Compound & Symmetry & Case & Method & Remark & Result \\
\hline
gas-phase ligand-exchange reaction IrCl(CO)3 + SiH(CH3)3 → IrH(CO)3 + SiCl(CH3)3 & - & - & ωB97X-D3(BJ) & - & ΔSr(T = 298 K, P = 1 bar) 5.8 J/(mol K); change in zero-point energy on reaction -2.2 kJ/mol \\
hafnium dioxide & No. 29 & complex of aluminum incorporated on the hafnium sublattice and yttrium incorporated on the hafnium sublattice, charge -1, spin 1/2, about C1 symmetry, nucleus: Y with 7 O at 2.13 to 2.56 Å, part of the defect, 2.56 Å from the atom with the most spin & DD-PBE0 on HSE06 geometries & this charge is never the stable one; the electron may be partly the host's own; the isotropic part lacks core polarization & isotropic HFCC of ⁸⁹Y -0.35 MHz; Y-89 axial HFCC b (A∥ = a_iso + 2b) -1.07 MHz \\
Co atom inserted into amorphous SnO2 & - & charge +3 e, most stable site in each amorphous cell, cell-averaged & r²SCAN & a learned potential made the glass & QB(Co) 1.59 e; total magnetisation 3 μB \\
monoclinic (P21/c) Hf0.5Zr0.5O2 with Sr on 3.12% of the cation sites and compensating vacancies on 1.56% of the O sites & - & clamped to the polar phase's (001) plane at +3% biaxial strain, in its own lowest orientation, one quasi-random Zr16Hf15SrO63 cell & DFT-LDA & not checked against measurements & energy referenced to the polar Pca21 film -96.2 meV per formula unit \\
the gas-phase protolysis TiI4 + CH3CH2OH → Ti(CH3CH2O)I3 + HI & - & - & ωB97M-V//ωB97X-D3(BJ) & this method missed its lab check on activation energies & enthalpy of activation at 298 K (singlet pathway, from separated reactants) 14.7 kJ/mol \\
gas-phase proton-transfer reaction WO(NH2)2Cl2 + NH3 → WO(NH2)3Cl + HCl & - & - & ωB97M-V//ωB97X-D3(BJ) & - & Eckart tunneling correction factor for the highest transition state at 100 °C 1.1; Eckart tunneling correction factor for the highest transition state at 200 °C 1; Eckart tunneling correction factor for the highest transition state at 300 °C 1; Eckart tunneling correction factor for the highest transition state at 400 °C 1 \\
Bi3 Sb1 Te6 & No. 166 & gold interstitial, chemically ordered alloy & DD-RSH-CAM + a hydrogenic model with r2SCAN's band mass & a lower state may be missing; spin-orbit coupling matters here, and is left out; less sure for a partly filled d or f shell; this method missed its lab check & (+/0) charge transition level above the VBM 0.56 eV; (+/0) charge transition level below the CBM 0.00 eV \\
zinc-blende aluminum arsenide & No. 216 & complex of carbon incorporated on the arsenic sublattice and oxygen incorporated on the arsenic sublattice, charge 0, atom: Al with 1 C at 1.94 Å and 2 As at 2.45 Å, 1.9 Å from the defect & r²SCAN & - & ground-state q_Bader(Al) 2.00 e; shift in the QTAIM atomic charge of Al from its value in the defect-free crystal 0.01 e \\
pristine β-Si3N4(0001) & - & surface Si atom (bonded to 3 N, and to Cl of the adsorbate; 0.1 Å below the adsorbate-free surface's top heavy atom) beside the adsorbed product of the step SiCl3* → SiCl2* + Cl* (earlier: Si2Cl6 dissociates at its bond to SiCl3; SiCl3 = trichlorosilyl), θ = 0.67 nm⁻² & r2SCAN ΔSCF on r2SCAN+rVV10 geometries & its lab check passed, but had no case like this; the surface is metastable, as it has a lower form; the product may have lower forms & binding energy Eb of the silicon 2p3/2 level with respect to the vacuum level of the surface without adsorbates (calibrated to one measured line) 106.57 eV; Si 2p3/2 chemical shift referenced to the substrate's own Si 2p3/2 line -0.24 eV; initial-state component of the Si 2p3/2 binding energy shift with respect to the substrate line -0.26 eV; final-state contribution to the Si 2p3/2 core-level shift relative to the substrate peak 0.02 eV \\
titanium & No. 194 & unsupported 1.78-nm-thick nanosheet with (10-10) faces, made, thickness 14 atomic layers, two Ti-terminated surfaces, each cut 0.85 Å above the underlying layer, T = 300 K, I ∥ [0001] & PBEsol on rescaled r2SCAN geometries & not checked against measurements; functionals differ widely on its moments & G_ball/W 12.2 G₀/nm; conductance per unit cross-section in the ballistic limit 0.536 ×10¹⁵ S/m²; ballistic conductance per unit area relative to bulk 0.725; electrical conductivity normalized to the bulk value for the same constant relaxation time 0.460; percentage of ballistic conductance carried by majority-spin electrons 53 % \\
In-Zn-O in the amorphous phase (In:Zn at. ratio 5:1) & - & O atom (bonded to 3 In and 1 Zn; 3.72 Å from the defect) at an O vacancy (charge +2; the missing O was bonded to 3 In; nearest metals In at 1.9 Å, In at 2.0 Å, In at 2.2 Å, In at 3.7 Å and In at 3.9 Å) & r²SCAN & such values missed their lab check; a learned potential made the glass & ¹⁷O quadrupolar coupling constant C_Q 2.73 MHz; electric-field-gradient (EFG) asymmetry η 0.14 \\
bare Ta(110) & - & ordered monolayer of the carboxylic acid C7H6O2 (R-COOH → RCOO* + ½ H2, R = phenyl), 4.35 molecules per nm², 2 per cell & r2SCAN+rVV10 on rev-vdW-DF2 geometries & this kind of calculation missed its lab check; such changes were mostly too negative; a carboxylate has bent over, and binds through its carbon too & Φ_coated − Φ_uncoated -1.29 eV \\
reaction Ti(N(CH3)2)2Cl2* + SiI3* → Ti(N(CH3)2)2Cl* + SiClI3* on Si/Ti-terminated C54-TiSi2(131) (axes a < b < c) & - & - & RPBE//rev-vdW-DF2 & close to its periodic image, so may depend on the cell's size; the barrier may be far too high, as the top wasn't joined to the reactant; no saddle, as the path falls straight to the products; a reactant or product has no intact minimum & E_max(proposed path) − ΣE(separately adsorbed reactants) 1.43 eV \\
amorphous Al2O3 on amorphous SiO2 & - & O atom (bonded to 3 Al at 1.72 to 1.91 Å; 2.6 Å from the defect's centre; 5.3 Å into the amorphous Al2O3 from the interface) at an O vacancy (charge +2; 5.2 Å into the amorphous Al2O3 from the interface) in a stack & PBEsol ΔSCF on HSE06 geometries & atoms' shifts narrowly missed their lab check; one small model of the interface; includes a wider rearrangement of the stack & O 1s binding energy shift with respect to the same atom without the defect 0.48 eV; initial-state term of ΔEB(O 1s) relative to the same atom in the defect-free model 0.43 eV; final-state relaxation contribution to the O 1s BE shift vs. the same atom with no defect 0.05 eV \\
SiH3SiH2 adsorbed on Si-terminated TaSi2(10-12) precovered with 6.5 I per nm² & - & 1.53 nm² cell & r2SCAN+rVV10//rev-vdW-DF2 & the same calculation in rev-vdW-DF2 missed its lab check on clean surfaces; the surface itself rearranges; an adsorbed state may be short-lived; the search may have missed a lower arrangement of the layer; the clean surface was searched harder than the layer & adsorption energy difference from the bare surface (positive if weaker) 2.25 eV \\
3C-silicon carbide & - & silver incorporated on the silicon sublattice, 3C polytype, charge -2, spin 1/2, about C3v symmetry, nucleus: C with 3 Si at 1.80 to 1.81 Å and 1 Ag at 2.15 Å, 3.51 Å from the atom with the most spin, mean of 3 alike & r2SCAN on HSE06 geometries & in a test radical the isotropic part was over 25% off the all-electron value & ¹³C isotropic hyperfine parameter a_iso 7.04 MHz; anisotropic ¹³C HFC A_aniso (A∥ = A_iso + 2A_aniso) 5.48 MHz \\